Calculations on triclinic CsRbGeOSe2 (P-1) with r2SCAN with spin–orbit coupling yield a r2SCAN-calculated gap including spin-orbit effects of 2.71 eV.

With HSE06, we obtain for cubic Rh3Bi (Pm-3m) a calculated electronic band gap E_g with SOC included of 0.00 eV.

Calculations on hexagonal Th7Os3 (P63mc) with r2SCAN yield a resistivity × MFP, worst axis of 31.7 ×10⁻¹⁶ Ω m².

Calculations on hexagonal V2Rh3Ir3 (P-6m2) with r2SCAN yield an absorptive part ε_2 of the interband dielectric function averaged from 800 to 2500 nm of 48.

With r2SCAN, we obtain for hexagonal La6IrGe2 (P-62m) a reflectance at a wavelength of 450 nm of 47 %, a reflectance at a wavelength of 550 nm of 50 %, a reflectance at a wavelength of 633 nm of 53 % and a reflectance at a wavelength of 650 nm of 54 %.

Calculations on hexagonal ScRh6SiP3 (P-6) with r2SCAN yield a reflectance at a wavelength of 450 nm of 47 %, a reflectance at a wavelength of 550 nm of 52 %, a reflectance at a wavelength of 633 nm of 49 % and a reflectance at a wavelength of 650 nm of 50 %.

With r2SCAN, we obtain for monoclinic La4CoAl (P21/m) a resistivity × MFP, worst axis of 32.7 ×10⁻¹⁶ Ω m² and a transport spin polarisation of 7 %.

With r2SCAN, we obtain for triclinic RuAlSi (P-1) a Bader partial charge averaged over Ru sites of -1.84 e, a Bader partial charge averaged over Al sites of 2.01 e and a Bader partial charge averaged over Si sites of -0.17 e.

With r2SCAN, we obtain for hexagonal SrNb6Sn6 (P6/mmm) a reflectance at a wavelength of 450 nm of 46 %, a reflectance at a wavelength of 550 nm of 46 %, a reflectance at a wavelength of 633 nm of 50 % and a reflectance at a wavelength of 650 nm of 50 %.

Calculations on Sr2Zn2GeSi (P-6m2) with r2SCAN yield a resistivity × MFP, worst axis of 236 ×10⁻¹⁶ Ω m².

Calculations on tetragonal ScZrSb2 (I41/amd) with r2SCAN+rVV10 yield a N(E_F) of 0.48 per eV per atom.

Calculations on ZrNb4S8 (P63/mmc) with r2SCAN yield a lightness in the CIE L*a*b* color space of 69, an a* coordinate in CIELAB color space of -3, a yellowness (b*) of 4 and a C* value in CIELAB color space of 5.

Calculations on triclinic ZnMnIn2Br6 (P1) with r2SCAN+U+rVV10 yield a shortest Zn–Br bond length of 2.35 Å, a shortest Mn–Br bond length of 2.45 Å and a shortest In–Br bond length of 2.99 Å.

With r2SCAN, we obtain for tetragonal MnGaGe (P4/nmm) a Ge 4s orbital occupancy per atom of 1.4, an occupied Ge 4s band center relative to the Fermi level of -8.84 eV, a Ge 4p orbital occupancy per atom of 2.9 and an occupied Ge 4p band center relative to the Fermi level of -3.65 eV.

Calculations on HfNbRh6 (P4/mmm) with r2SCAN yield a λ_dip (reflectance) of 450 nm and a minimum reflectance of the dip of 57 %.

Calculations on monoclinic NaTl2US4 (P2/m) with r2SCAN+rVV10 shifted to the HSE06 gap yield a calculated absorption onset relative to the band gap of 0.39 eV, a direct absorption onset at α = 10 μm⁻¹ of 2.91 eV, an optical absorption coefficient for vertical transitions at a wavelength of 589 nm of 1.0 per μm and an ideal solar cell efficiency for a 0.5 μm thick absorber with direct absorption only of 18.0 %.

With r2SCAN, we obtain for tetragonal Ta8Mo (I4/mmm) (remark: metallic, and in good metals electrons carry most of the heat) a Pugh's ratio B/G of 2.97, a longitudinal speed of sound of 4.36 km s⁻¹, a transverse wave speed c_T of 2.10 km s⁻¹, an average sound speed v_avg of 2.36 km s⁻¹, a Debye temperature T_D of 269 K and a glass limit of κ_lat of 0.70 W/m-K.

Calculations on rhombohedral Rb3CrBr6 (R-3c) with r2SCAN+U+rVV10 yield an electron mass m* in the basal (ab) plane of 6.6 m_0 and an electron effective mass along c of 7.9 m_0.

With r2SCAN, we obtain for tetragonal Cu15Al4Sn (P4/mmm) a reflectance at a wavelength of 450 nm of 53 %, a reflectance at a wavelength of 550 nm of 51 %, a reflectance at a wavelength of 633 nm of 71 % and a reflectance at a wavelength of 650 nm of 74 %.

Calculations on triclinic SrCa2SbO6 (P1) with HSE06 yield a calculated E_g of 2.0 eV.

Calculations on tetragonal Sc5RhIr4 (P4/mmm) with r2SCAN yield a ⟨V_Bader⟩(Sc) of 9.5 Å³, a ⟨V_Bader⟩(Rh) of 22.3 Å³ and a ⟨V_Bader⟩(Ir) of 23.9 Å³.

With r2SCAN, we obtain for orthorhombic Ca4Au10In3 (Cmce) a N(E_F) of 0.29 per eV per atom.

Calculations on orthorhombic Zr2TiPd3 (Cmmm) with r2SCAN yield a shortest Ti–Pd bond length of 2.59 Å and a shortest Zr–Pd bond length of 2.82 Å.

Calculations on orthorhombic Sc2Pt4GaSi (Amm2) with r2SCAN yield an interband ε_2 at 3 eV of 15 and an interband ε_2 at 5 eV of 10.

Calculations on monoclinic Mg2Cd2TeSe3 (C2) with r2SCAN+rVV10 yield an energy spacing of the two uppermost valence bands of 0.00 eV.

With r2SCAN shifted to the HSE06 gap, we obtain for Ba3Cr2S6 (R-3c) a calculated absorption onset relative to the band gap of 0.20 eV, a direct absorption onset at α = 10 μm⁻¹ of 2.47 eV, an optical absorption coefficient for vertical transitions at a wavelength of 589 nm of 0.00 per μm and an ideal solar cell efficiency for a 0.5 μm thick absorber with direct absorption only of 15.6 %.

Calculations on tetragonal Co2RhIr9 (P4/mmm) with r2SCAN yield a Co-site μ_spin magnitude (incl. SOC) of 1.98 μB.

Calculations on trigonal BaSrCaMgSi2O8 (P3m1) with r2SCAN yield a Ba 5p orbital occupancy per atom of 5.9, a centroid of the occupied Ba 5p PDOS (E_VBM = 0) of -10.04 eV, a Si 3p orbital occupancy per atom of 0.9, a centroid of the occupied Si 3p PDOS (E_VBM = 0) of -3.55 eV, an O 2p orbital occupancy per atom of 5.3 and a centroid of the occupied O 2p PDOS (E_VBM = 0) of -2.05 eV.

With r2SCAN+U, we obtain for MgNi2O4 (I41/amd) an in-plane (ab) hole effective mass of 2.6 m_0 and a hole mass parallel to the c-axis of 1.1 m_0.

With r2SCAN, we obtain for rhombohedral La3Pt8Sn (R3m) an interband ε_2 at 0.5 eV of 89, an interband ε_2 at 0.75 eV of 48, an interband ε_2 at 1 eV of 27, an interband ε_2 at 1.25 eV of 22, an interband ε_2 at 1.5 eV of 22 and an interband ε_2 at 2 eV of 26.

With r2SCAN, we obtain for monoclinic FePd4Au5 (C2/m) an intraband plasma frequency of 5.35 eV, a Fermi-surface rms average of v_F of 5.69 ×10⁵ m/s, a product of resistivity and mean free path of 11.3 ×10⁻¹⁶ Ω m², a ħω_p,min of 4.63 eV, a highest plasma frequency ω_p in any direction of 6.27 eV and a figure of merit ρλ along the optimal transport axis of 7.41 ×10⁻¹⁶ Ω m².

Calculations on orthorhombic Ti2Rh5Ir (Pbam) with r2SCAN yield a Bader partial charge averaged over Ti sites of 1.57 e, a Bader partial charge averaged over Rh sites of -0.48 e and a Bader partial charge averaged over Ir sites of -0.75 e.